Simulation summary

monoclinic BaIBr2 (C2/m) / r2SCAN+rVV10 / heat of formation -1.8 eV/atom
CaScMg6B4 (P3m1) / r²SCAN / heat of formation -0.2 eV/atom
cubic SrSn3 (Pm-3m) / r²SCAN / heat of formation -0.4 eV/atom
cubic BaPdSn (P213) / PBE / heat of formation -0.7 eV/atom
rhombohedral LiInSe2 (R-3m) / r2SCAN+rVV10 / heat of formation -1.0 eV/atom
cubic Na2BeVF6 (Fm-3m) / r2SCAN+U / heat of formation -3.0 eV/atom
monoclinic ScI3Cl2 (C2/c) / r2SCAN+rVV10 / heat of formation -1.4 eV/atom
monoclinic XeIBr (P21/c) / r²SCAN / heat of formation -0.1 eV/atom
trigonal Ba8Pt3As (P-3m1) / PBEsol / heat of formation -0.6 eV/atom
trigonal AgBiTeI2 (P3m1) / vdW-DF3-opt2 / heat of formation -0.3 eV/atom
MoReO2Br4 (Cm) / optB86b-vdW / heat of formation -0.9 eV/atom
rhombohedral Hf2TiCS2 (R-3m) / r²SCAN / heat of formation -1.5 eV/atom